According to BEEF-vdW, Pd3Pt4Ir in C2/m has a density of states within about 0.4 eV of the Fermi level of 1.478 states/eV per atom.
According to DFT-PBEsol, a slab model of the (100) surface of Sc4GeS3 (thickness of about 8 Å, with substitution of the outermost Sc by Y) has a theoretical band gap of 0.0 eV.
At the AM05 level, the (001) La4CaN4 surface in I4/m (film thickness 10.5 Å) shows a work function of 1.0 eV.
According to DFT-PBEsol, the Co_Cu defect in CuSr2O2At in R-3m (1 of 4 replaced) has a theoretical widest gap near the Fermi level of 0.961 eV and a theoretical gap between filled and empty levels of 0.961 eV.
According to DFT-PBEsol, the Au_Cu defect in SnCuAg2Se4 in I-4 (1 of 4 replaced) has a density of states within about 0.4 eV of the Fermi level of 0.494 states/eV per atom.
According to DFT-PBEsol, RuSc6P2 in P-62m has a theoretical band gap of 0.0 eV.
At the hybrid DFT (HSE06) level, Al6NiCoPt2 in Pm shows a density of states within about 0.4 eV of the Fermi level of 0.238 states/eV per atom.
According to DFT-PBEsol, the neutral V_Ag defect in CuAgS in Cmcm (vs. pure elements, 24 atoms/cell) has a formation energy of -0.1 eV.
At the DFT-PBEsol level, the In_Mg defect (site 2 of 2) in ordered MgSn0.5Si0.5As2 in I-4 (1 of 10 replaced) shows a substitution energy of 1.4 eV.
At the r2SCAN+rVV10 level, ordered GaSe0.75S0.25 in C2/m shows a formation energy of -0.7 eV per atom.
At the hybrid DFT (HSE06) level, InAlGa2P3Sb in Pm shows a volume of 24 Å³ per atom.
According to DFT (LDA), the neutral Al_In defect (site 1 of 2) in ordered In0.75Al0.25As in R-3m (vs. pure elements, 32 atoms/cell) (remark: doubtful: it includes the strain energy of another functional's geometry) has a formation energy of -0.1 eV.